Simulation summary

- Al5PBi2Sb2 (I-4m2): HSE06 hybrid DFT (remark: doubtful: it includes the strain energy of another functional's geometry) formation energy per atom -0.22 eV atom⁻¹
- GeTe₅ (Cmcm): HSE06 hybrid DFT (remark: doubtful: it includes the strain energy of another functional's geometry) formation energy per atom 0.21 eV atom⁻¹
- Y-Zn-Al-Ga compound YZn₂AlGa (Pma2): r2SCAN-L (remark: doubtful: it includes the strain energy of another functional's geometry) formation energy per atom -0.43 eV atom⁻¹
- Rh-Au-Sn compound Rh₄AuSn₃ (P4/mmm): DFT (PBEsol) formation energy per atom -0.34 eV atom⁻¹
- B₂Ru₃Si₂ (Cmmm): r2SCAN meta-GGA formation energy per atom -0.23 eV atom⁻¹
- CaO₆PbTe (P312): DFT-LDA (remark: doubtful: it includes the strain energy of another functional's geometry) formation energy per atom -1.84 eV atom⁻¹
- Ir-Co compound IrCo₈ (I4/mmm): DFT (PBEsol) formation energy per atom 0.04 eV atom⁻¹
- tantalum molybdenum carbide TaMo₂C₂ (R3̄m): r2SCAN+rVV10 formation energy per atom -0.34 eV atom⁻¹
- Nb5Pt2 (I4/mmm): MACE-MPA-0 (machine-learned potential) formation energy per atom -0.33 eV atom⁻¹
- S₄Se₂Sn₂Ti (C2/m): PET-OMAD-S (machine-learned potential) (remark: doubtful: it includes the strain energy of another functional's geometry) formation energy per atom -0.64 eV atom⁻¹
- Fe-Tl-Cd compound FeTl₅Cd (Ama2): DFT (PBEsol) formation energy per atom 0.29 eV atom⁻¹
- As₇In₈Sb (I4̄2m): r2SCAN meta-GGA formation energy per atom -0.37 eV atom⁻¹